Simulation summary

A sheet of Hf2TiTe6 was studied in r2SCAN meta-GGA, where its length of lattice vector a equals 3.939 Å, its unit-cell parameter b equals 20.47 Å and its separation of the outermost nuclei along the surface normal equals 3.528 Å.
A Cl substitutional on O (site 2 of 3) in Ta2ZnO6 (Imm2) (1 in 24) was studied in r2SCAN meta-GGA, where its length of lattice vector a equals 5.619 Å, its unit-cell parameter b equals 7.645 Å, its unit-cell edge length c equals 5.123 Å, its average nearest-neighbor distance at the 2-coordinate dopant site equals 2.481 Å and its relative change in mean atomic volume equals 1.470 %.
Within r²SCAN+D3(BJ), Ti2Hf3S5Se5 (Cm) is found to have a length of lattice vector a of 13.70 Å, a unit-cell parameter b of 3.613 Å, a unit-cell edge length c of 13.80 Å, a density of 5.773 g/cc, an average nearest-neighbor distance ⟨dNN⟩ of 2.509 Å and an angle β between the conventional lattice vectors a and c of 91.82 °.
Within r2SCAN meta-GGA, AlZr6As2 (P-62m) is found to have a length of lattice vector a of 7.370 Å, a unit-cell edge length c of 3.899 Å, a density of 6.556 g/cc, an average nearest-neighbor distance ⟨dNN⟩ of 2.809 Å and an average distance from Zr to its 11 nearest neighbors of 3.088 Å.
A Mo substitutional on Nb in NbFeGe2 (P4/nmm) (1 in 8) was studied in r2SCAN meta-GGA, where its length of lattice vector a equals 3.635 Å, its unit-cell edge length c equals 9.202 Å, its average nearest-neighbor distance at the 12-coordinate dopant site equals 2.853 Å and its relative change in mean atomic volume equals -0.679 %.
PdZrWSe6 (Cm) was studied in r²SCAN+D3(BJ), where its length of lattice vector a equals 12.36 Å, its unit-cell parameter b equals 3.412 Å, its unit-cell edge length c equals 10.42 Å, its density equals 7.141 g/cc, its average nearest-neighbor distance ⟨dNN⟩ equals 2.525 Å and its angle β between the conventional lattice vectors a and c equals 115.1 °.
NiMoTi4 (P4/mmm) was studied in r2SCAN meta-GGA, where its length of lattice vector a equals 3.114 Å, its unit-cell edge length c equals 9.473 Å, its density equals 6.255 g/cc, its average nearest-neighbor distance ⟨dNN⟩ equals 2.659 Å and its average distance from Ti to its 14 nearest neighbors equals 2.899 Å.
NaSeAsS (Cc) was studied in HSE06 hybrid DFT, where its length of lattice vector a equals 13.17 Å, its unit-cell parameter b equals 5.816 Å and its unit-cell edge length c equals 5.766 Å.